Computed values

crystal & symmetry & case & method & result & observed \\
\hline
HfZrO4 & P21/m & - & PBE & formation energy per atom -3.45 eV/atom & - \\
IrAgSi2 & Pmn21 & neutral Ir vacancy, 32-atom cell & r2SCAN & electronic density of states near the Fermi level (within about 0.4 eV) 0.296 states/eV per atom & - \\
NaCl-type HfC & - & (110) face, 6.5 Å thin film & LDA & surface energy σ 3.99 J/m2 & HfC (phase not stated): mean surface energy 2.13 J/m² (1723 K, multiphase equilibrium) \\
TiMo$_{5}$ intermetallic & P2/m & (100) face, 8.3 Å thin film & PBE & electron work function 3.85 eV & - \\
MgO & Fm-3m & neutral H interstitial, 32-atom cell, O-rich & r2SCAN & ΔE$_{f}$ 4.03 eV & - \\
Ga$_{2}$S$_{2}$Te & I4$_{1}$md & neutral sulfur vacancy defect ($\mathrm{v_{S}}$), 30 atoms per supercell & vdW-DF-cx & theoretical maximum gap around the Fermi energy 1.413 eV; theoretical energy of the lowest unoccupied state relative to the highest occupied state 1.413 eV & - \\
LaPtGe (lanthanum platinum germanide) & I4$_{1}$md & (110) face, 7.5 Å thin film & PBEsol & average nearest-neighbor distance 2.643 angstrom; extent of the slab's atomic coordinates along the surface normal 5.989 angstrom; minimum atomic pair distance r$_{min}$ 2.417 angstrom & - \\
Td-WSe$_{2}$ & - & atomically thin sheet, number of layers: 1 & PET-OMat-S+D3(BJ) (machine-learned potential) & cleaving energy 0.54 J/m2 & - \\
Ge$_{3}$Si$_{3}$C$_{2}$ & R3m & - & LDA & electronic density of states near the Fermi level (within about 0.4 eV) 0.141 states/eV per atom & - \\
C40 NbSi2 & P6422 & (0001) surface, 11.0 Å film & r2SCAN & electronic density of states near the Fermi level (within about 0.2 eV) 0.715 states/eV per atom & - \\
hexagonal FeGe & - & neutral germanium vacancy defect ($\mathrm{v_{Ge}}$) (site 1 of 2), Ge-rich case, periodic cell with 36 atoms & MACE-MPA-0 (machine-learned potential) & ΔE$_{f}$ 2.41 eV & - \\
TiWO$_{5}$ (titanium tungsten oxide) & Pmc2$_{1}$ & substitutional hafnium on the titanium site ($\mathrm{Hf_{Ti}}$), 1 out of 4 & PBEsol & lattice parameter a 3.493 angstrom; length of lattice vector b 5.487 angstrom; length of lattice vector c 12.05 angstrom; avg. dopant–NN distance (5 neighbors) 2.012 angstrom; per-atom volume change ΔV/V$_{0}$ 3.063 % & - \\